Calculated properties

compound	symmetry	theory	result
YZn3P3	P63/mmc	the study of doping limits (r²SCAN, against HSE06's band edges)	VBM-referenced Fermi energy at the hole-doping limit -0.25 eV; CBM energy minus n-type Fermi-level pinning energy -0.04 eV
SrPrInS4	Pnma	the study of doping limits (r²SCAN+rVV10, against HSE06's band edges)	VBM-referenced Fermi energy at the hole-doping limit 1.34 eV; CBM energy minus n-type Fermi-level pinning energy 0.64 eV; minimum of the electron and hole doping limits 0.64 eV
InAlP2	Pmc21	the study of doping limits (r²SCAN, against HSE06's band edges)	VBM-referenced Fermi energy at the hole-doping limit -0.43 eV; CBM energy minus n-type Fermi-level pinning energy -0.33 eV; max(n-type doping limit below CBM, p-type doping limit above VBM) -0.33 eV
AuTi3Cl5	Cm	the study of doping limits (r²SCAN+rVV10, against HSE06's band edges)	VBM-referenced Fermi energy at the hole-doping limit -0.60 eV; CBM energy minus n-type Fermi-level pinning energy 0.50 eV
CsScO2	P63/mmc	the study of doping limits (r²SCAN, against HSE06's band edges)	VBM-referenced Fermi energy at the hole-doping limit 0.59 eV; CBM energy minus n-type Fermi-level pinning energy 1.85 eV
ScInGa2N4	Pc	the study of doping limits (r²SCAN, against HSE06's band edges)	VBM-referenced Fermi energy at the hole-doping limit 0.65 eV; CBM energy minus n-type Fermi-level pinning energy -0.66 eV; max(n-type doping limit below CBM, p-type doping limit above VBM) 0.65 eV
MgP2	P41212	the study of doping limits (r²SCAN, against HSE06's band edges)	VBM-referenced Fermi energy at the hole-doping limit 0.04 eV; CBM energy minus n-type Fermi-level pinning energy -0.26 eV; max(n-type doping limit below CBM, p-type doping limit above VBM) 0.04 eV
NaLi3Mg2Ge2Se8	P1	the study of doping limits (r²SCAN, against HSE06's band edges)	VBM-referenced Fermi energy at the hole-doping limit 1.02 eV; CBM energy minus n-type Fermi-level pinning energy 1.08 eV; minimum of the electron and hole doping limits 1.02 eV
Ca4GeSi	Pmc21	the study of doping limits (r²SCAN+rVV10, against HSE06's band edges)	VBM-referenced Fermi energy at the hole-doping limit -0.42 eV; CBM energy minus n-type Fermi-level pinning energy -0.67 eV
GaS	R3m	the study of doping limits (r²SCAN+rVV10, against HSE06's band edges)	VBM-referenced Fermi energy at the hole-doping limit -0.47 eV; CBM energy minus n-type Fermi-level pinning energy -0.13 eV; max(n-type doping limit below CBM, p-type doping limit above VBM) -0.13 eV
beta-BaZn2P2	-	the study of doping limits (r²SCAN, against HSE06's band edges)	VBM-referenced Fermi energy at the hole-doping limit -0.43 eV; CBM energy minus n-type Fermi-level pinning energy -0.47 eV
SrCaS2	R-3m	the study of doping limits (r²SCAN, against HSE06's band edges)	VBM-referenced Fermi energy at the hole-doping limit -0.39 eV; CBM energy minus n-type Fermi-level pinning energy -1.25 eV
In4GaAs5	I-4m2	the study of doping limits (r²SCAN+rVV10, against HSE06's band edges)	VBM-referenced Fermi energy at the hole-doping limit -0.64 eV; CBM energy minus n-type Fermi-level pinning energy -1.01 eV
SrCa2SnTe4	R-3m	the study of doping limits (r²SCAN+rVV10, against HSE06's band edges)	VBM-referenced Fermi energy at the hole-doping limit -0.35 eV; CBM energy minus n-type Fermi-level pinning energy 0.62 eV
Ba2SrIn2Se6	C2/m	the study of doping limits (r²SCAN+rVV10, against HSE06's band edges)	VBM-referenced Fermi energy at the hole-doping limit 0.72 eV; CBM energy minus n-type Fermi-level pinning energy -0.30 eV; max(n-type doping limit below CBM, p-type doping limit above VBM) 0.72 eV
MoB2S4	P-6	the study of doping limits (r²SCAN+rVV10, against HSE06's band edges)	VBM-referenced Fermi energy at the hole-doping limit -1.00 eV; CBM energy minus n-type Fermi-level pinning energy -0.61 eV; max(n-type doping limit below CBM, p-type doping limit above VBM) -0.61 eV
BaSrTiO4	P4/nmm	the study of doping limits (r²SCAN, against HSE06's band edges)	VBM-referenced Fermi energy at the hole-doping limit 0.98 eV; CBM energy minus n-type Fermi-level pinning energy -1.30 eV
HgCdTeSe	I212121	the study of doping limits (r²SCAN+rVV10, against HSE06's band edges)	VBM-referenced Fermi energy at the hole-doping limit -0.19 eV; CBM energy minus n-type Fermi-level pinning energy -0.57 eV
IrSiSe3	R-3	the study of doping limits (r²SCAN+rVV10, against HSE06's band edges)	VBM-referenced Fermi energy at the hole-doping limit 0.64 eV; CBM energy minus n-type Fermi-level pinning energy 1.09 eV
GeS	R-3	the study of doping limits (r²SCAN+rVV10, against HSE06's band edges)	VBM-referenced Fermi energy at the hole-doping limit -0.66 eV; CBM energy minus n-type Fermi-level pinning energy 0.04 eV
KGaP2	P212121	the study of doping limits (r²SCAN, against HSE06's band edges)	VBM-referenced Fermi energy at the hole-doping limit 0.02 eV; CBM energy minus n-type Fermi-level pinning energy 0.39 eV; minimum of the electron and hole doping limits 0.02 eV
α-PbO	P4/nmm	the study of doping limits (r²SCAN+rVV10, against HSE06's band edges)	VBM-referenced Fermi energy at the hole-doping limit 0.04 eV; CBM energy minus n-type Fermi-level pinning energy -0.58 eV
ZrSn2O6	P42/mnm	the study of doping limits (r²SCAN, against HSE06's band edges)	VBM-referenced Fermi energy at the hole-doping limit 0.68 eV; CBM energy minus n-type Fermi-level pinning energy 0.00 eV
Cs2Cu2MgI3Br3	P21/m	the study of doping limits (r²SCAN+rVV10, against HSE06's band edges)	VBM-referenced Fermi energy at the hole-doping limit -0.45 eV; CBM energy minus n-type Fermi-level pinning energy 2.44 eV
Lu3CuGeS7	P63	the study of doping limits (r²SCAN, against HSE06's band edges)	VBM-referenced Fermi energy at the hole-doping limit 0.55 eV; CBM energy minus n-type Fermi-level pinning energy 1.08 eV; minimum of the electron and hole doping limits 0.55 eV
Sn(CN2)2	Pbcn	the study of doping limits (r²SCAN+rVV10, against HSE06's band edges)	VBM-referenced Fermi energy at the hole-doping limit 1.52 eV
MgIn2Te4	R-3m	the study of doping limits (r²SCAN+rVV10, against HSE06's band edges)	VBM-referenced Fermi energy at the hole-doping limit 0.44 eV; CBM energy minus n-type Fermi-level pinning energy -0.02 eV
Sr3PbO4	R3m	the study of doping limits (r²SCAN, against HSE06's band edges)	VBM-referenced Fermi energy at the hole-doping limit -0.90 eV; CBM energy minus n-type Fermi-level pinning energy 2.00 eV
Tb6PtI10	P-1	the study of doping limits (r²SCAN+rVV10, against HSE06's band edges)	VBM-referenced Fermi energy at the hole-doping limit -0.60 eV; CBM energy minus n-type Fermi-level pinning energy -0.60 eV
InN	R3m	the study of doping limits (r²SCAN+rVV10, against HSE06's band edges)	VBM-referenced Fermi energy at the hole-doping limit 0.02 eV
Mg31HgSe31	P4mm	the study of doping limits (r²SCAN+rVV10, against HSE06's band edges)	VBM-referenced Fermi energy at the hole-doping limit 0.86 eV; CBM energy minus n-type Fermi-level pinning energy 0.82 eV; minimum of the electron and hole doping limits 0.82 eV
SrGaPO	R3m	the study of doping limits (r²SCAN+rVV10, against HSE06's band edges)	VBM-referenced Fermi energy at the hole-doping limit 0.13 eV; CBM energy minus n-type Fermi-level pinning energy -0.02 eV; minimum of the electron and hole doping limits -0.02 eV